Pd8AuSn6 (R-3), (10-11) facet, 12.4 Å thick film by GGA-PBEsol → calculated E_gap 0.0 eV
SnSO (P2_13) by M05-2X → calculated E_gap 3.5 eV
La2Ru2Ga2C, (100) film, about 13 Å thick (on the ordered crystal's own axes), with Al for the outermost Ga by HSE → calculated E_gap 0.0 eV
HfRhPdSn (F-43m), (110) surface, 9.2 Å film by HSE → calculated E_gap 0.0 eV
MgW4Ir5 (P4/mmm) by HSE → calculated E_gap 0.0 eV
Ba8Sb3AsH4 (I4mm) by RS-DDH → calculated E_gap 1.2 eV
PdAgF4, (100) film, about 11 Å thick ({110} on the underlying tetragonal axes), with Cl for the outermost F by HSE → calculated E_gap 0.0 eV
thallium gallium diselenide (TlGaSe2) (I4/mcm), (1 0 0) facet, 4.0 Å thick film by evGW0@PBEsol → calculated E_gap 2.6 eV [measured: bulk TlGaSe2 (monoclinic, C2/c): band gap = 1.95 eV (indirect)]